Calculated properties

product complex of the gas-phase abstraction Ti(N(CH3)2)2Cl2 + SiH3 → Ti(N(CH3)2)2Cl + SiH3Cl, doublet by PBE0-D3(BJ)//ωB97X-D3(BJ) (remark: not checked against measurements) → enthalpy at 298 K relative to the separated reactants -48.8 kJ/mol
monoclinic Ga$_{2}$O$_{3}$, Mo substitutional on Ga (Mo$_{Ga}$), on the Ga site with 4 O neighbours at a mean 1.84 Å, net spin 0 μB at charge +3 and 1 μB at charge +2, in a metastable form at charge +2 by HISS (remark: the host also self-traps holes; such values missed their lab check) → vertical emission energy if radiative (hole capture at charge +2) 0.76 eV, vertical photoionization energy (hole release from charge +3) 3.48 eV
fourth intermediate in the aqueous cleavage of the Si-O bond of SiF3-OHf(OH)3 (a cluster model of a silicate of Hf) by HF, 3 further explicit waters, etchant at 1 mol/L, associative path; at this point: adduct by B3LYP-D4/C-PCM → Si-O distance (bond to the leaving group) 1.845 Å
cleavage of SiH$_{2}$(SiH$_{3}$)-H at the Si-H bond by OH⁻ in the presence of N(CH$_{3}$)$_{4}$⁺ in aqueous solution, as a model of silicon, 3 further explicit waters, etchant at 1 mol/L, its parts already together, associative path by ωB97M-V/C-PCM//B3LYP-D4 (remark: this method missed its lab check; the change with temperature is unreliable) → log10 of the Eyring rate per bond in s⁻¹ (80 °C, 1 mol/L of preassociated etchant) 2.0
GaAs, As–Zn complex (As$_{Ga}$–Zn$_{Ga}$), in its lowest form at each charge by r2SCAN → lowest principal value of the elastic dipole (positive if it expands the crystal) (charge 0) 1.8 eV, middle principal value of the elastic dipole (positive if it expands the crystal) (charge 0) 3.3 eV, highest principal value of the elastic dipole (positive if it expands the crystal) (charge 0) 3.6 eV
ZnTe, Au at an interstitial site (Au$_{i}$) by r²SCAN+rVV10 (remark: a lower state may be missing) → unpaired electrons (charge +1) 0.0, unpaired electrons (charge 0) 1, unpaired electrons (charge -1) 0.0
clean Pd(111), ordered monolayer of the phosphonic acid C12H27O3P (R-PO(OH)2 → RPO3H* + ½ H2, R = dodecyl), 3.81 molecules per nm², 1 per cell by rev-vdW-DF2 (remark: r2SCAN+rVV10's magnetism here may be an artefact) → number of gauche bonds in the tails 0 per cell, mean number of bonds to the surface 2 per molecule, mean bond length from the molecule's O to the surface's Pd 2.14 Å
hydroxylated α-cristobalite SiO$_{2}$(101) (single silanols, 4.9 OH/nm²), Hf atom (in C8H20HfN2; bonded to 2 N, and to 2 O of the surface) of the adsorbed product of the step O-Hf(NEt2)3* + H → O-Hf(NEt2)2* + HNEt2 (earlier: Hf(NEt2)4 binds at O-H and loses NEt2 as HNEt2), coverage 0.61 per nm² by r²SCAN on r²SCAN+rVV10 geometries (remark: the product may have lower forms) → Bader charge of Hf (ground state) 1.91 e, Bader charge of Hf (with the core hole, counting its charge) 2.02 e, local spin moment of Hf (ground state) 0.76 μB, local spin moment of Hf (with the core hole) 1.18 μB, adsorbate's gain of Bader electrons with the core hole (which overstates the charge transfer) 0.28
OH-terminated amorphous InGaZnO$_{4}$ (6.9 OH nm⁻²), Si atom (bonded to 2 H and 2 N, and to O of the surface) of intact adsorbed SiH2(NEt2)2, coverage 0.43 per nm² by r²SCAN ΔSCF on r²SCAN+rVV10 geometries (remark: not checked against measurements; one small patch, and a learned potential made the glass; the surface is metastable, as it has a lower form; at best metastable, as a reacted form is lower; a bond of the surface opens) → core-level Si 2p3/2 binding-energy shift (relative to Si bonded to 2 H and 2 N in gaseous SiH2(NEt2)2) -0.83 eV, initial-state part of the Si 2p3/2 shift (relative to Si bonded to 2 H and 2 N in gaseous SiH2(NEt2)2) 0.37 eV, final-state (screening) part of the Si 2p3/2 shift (relative to Si bonded to 2 H and 2 N in gaseous SiH2(NEt2)2) -1.20 eV
a-Si$_{3}$N$_{4}$ with 4.3 NH$_{2}$/nm² and 4.3 NH/nm², etch step (*N)2SiF2 + HF(g) → (*N)SiF3 + *NH (HF breaking the Si-N back bond, with a neighbouring group of the surface as the proton's relay; once the site has reacted with 1 HF), at the Si that starts bonded to F at 1.59, F at 1.60, N at 1.72 and N at 1.73 Å, whose 1.73 Å bond breaks, 1.16 nm² cell by r²SCAN+rVV10 (remark: one patch of a glass that a learned potential made; one site of one small amorphous model; the surface is metastable, as it has a lower form) → zero-point correction to the activation barrier (from the adsorbed state) -0.05 eV, zero-point correction to the transition-state energy (relative to the separated reactants) 0.02 eV, zero-point correction to the adsorption energy before reaction 0.07 eV
amorphous ZrSiO4, one Ne atom, at one cell's bottleneck, in a ring of 5 Zr, 4 Si and 9 O atoms, centred 2.06 Å from the nearest atom of the undisturbed glass, closest contact Ne to O 2.34 Å, at the transition state by r²SCAN+rVV10 (remark: a learned potential made the glass) → Bader charge of Ne -0.04 e, largest displacement of an atom of the glass 0.33 Å, strain energy of the glass 0.31 eV
hexagonal BN, antisite N on the B sublattice (N$_{B}$), at the measured lattice, charge +2 by r2SCAN (remark: such values missed their lab check, which had only other elements) → initial-state B 1s binding-energy shift from the perfect crystal (mean over 6 atoms 2.5 Å from the defect's centre) 2.77 eV, initial-state B 1s binding-energy shift from the perfect crystal (one atom 3.6 Å from the defect's centre) 1.05 eV
transition state for the gas-phase protolysis reaction W(CH$_{3}$)$_{6}$ + HI → W(CH$_{3}$)$_{5}$I + CH$_{4}$, singlet path by ωB97X-D3(BJ) → W-C distance (breaking bond) 2.27 Å, W-C Mayer bond order (breaking bond) 0.92, H-I distance (breaking bond) 1.67 Å, H-I Mayer bond order (breaking bond) 0.76, W-I distance (forming bond) 3.31 Å, W-I Mayer bond order (forming bond) 0.37
fluorinated MgO(111), with 13.1 bridging F per nm², recoil ejection of Mg from the surface, kick along the outward normal to the Mg atom, which has 3 Mg-O and 3 Mg-F bonds to the surface and lies 0.96 Å below the highest atom, 0.91 nm² cell at 0 K, one trajectory after a recoil of 16.58 eV by r²SCAN molecular dynamics → greatest force pulling the Mg back 5.10 eV/Å, rise of the Mg at the greatest force 2.87 Å, angle of its flight from the normal (as the Mg comes clear) 0 degrees, kinetic energy of its lateral motion (as the Mg comes clear) 0.00 eV, kinetic energy of the slab (as the Mg comes clear) 2.34 eV, largest displacement in the slab (as the Mg comes clear) 0.62 Å
N vacancy near the interface of pseudomorphic Al$_{0.5}$Ga$_{0.5}$N on GaN(0001), 6.1 Å into the Al0.5Ga0.5N from interface 1, the Ga face, (0001), of GaN against Al0.5Ga0.5N, at a site bonded to 2 Al + 2 Ga by HSE06 (remark: one site in one model; one charge is only metastable; this method missed its lab check) → vertical level above valence band of GaN (charge +1 to 0) 3.91 eV, relaxation energy after the vertical transition (charge +1 to 0) 0.62 eV, vertical level above valence band of GaN (charge 0 to +1) 2.51 eV, relaxation energy after the vertical transition (charge 0 to +1) 0.78 eV, mass-weighted displacement ΔQ between the charge states (+1/0) 2.6 amu^½ Å
platinum thermal ALD on Pt(111), precursor Pt(CH$_{2}$CHCH$_{2}$)$_{2}$, second reactant NH$_{3}$, third reactant H$_{2}$, doses: 10 Pa for 2 s then 100 Pa for 10 s then 100 Pa for 10 s, with 5 s purges by a mean-field microkinetic model on RPBE//rev-vdW-DF2 (worse than guessing on published processes) (remark: this model missed its lab check; the precursor already loosens a ligand as it lands; the model has no sink for the precursor's carbon, so any that stays limits growth; no sign that the precursor is stable) → highest temperature of the ALD window (scanned from 50 to 400 °C) 100 °C